DFT results

Q: What does r²SCAN give for B8 MgTe (temperature: 300, carriers: electrons, doping: 19)?
A: The ratio of the best axis's peak power factor with electrons at 300 K by AMSET to the worst axis's at that doping is 1.4, the peak figure of merit with electrons at 300 K for an assumed lattice is 0.30, the electrons' deformation potential is 1.2 eV and the electronic permittivity, as AMSET was given it is 7.6.

Q: What does r²SCAN give for NaGaO2 (space group Pna21) (temperature: 300, carriers: electrons, doping: 19)?
A: The ratio of the best axis's peak power factor with electrons at 300 K by AMSET to the worst axis's at that doping is 1.1, the peak figure of merit with electrons at 300 K for an assumed lattice is 0.08, the electrons' deformation potential is 2.2 eV, the electronic permittivity, as AMSET was given it is 2.9, the static permittivity, as AMSET was given it is 6.2 and the polar phonon's effective energy is 62 meV.

Task: estimate the r²SCAN result for Ca4Al6O13 (space group I-43m) (temperature: 300, carriers: electrons, doping: 19).
Answer: ratio of the best axis's peak power factor with electrons at 300 K by AMSET to the worst axis's at that doping 1.0, peak figure of merit with electrons at 300 K for an assumed lattice 0.08, electrons' deformation potential 0.9 eV, electronic permittivity, as AMSET was given it 2.6, static permittivity, as AMSET was given it 6.4 and polar phonon's effective energy 50 meV

Q: What does r²SCAN give for ZnCd4S5 (space group I-4) (temperature: 300, carriers: electrons, doping: 19)?
A: The ratio of the best axis's peak power factor with electrons at 300 K by AMSET to the worst axis's at that doping is 1.0, the peak figure of merit with electrons at 300 K for an assumed lattice is 0.12, the electrons' deformation potential is 4.3 eV, the electronic permittivity, as AMSET was given it is 5.5, the static permittivity, as AMSET was given it is 9.1 and the polar phonon's effective energy is 37 meV.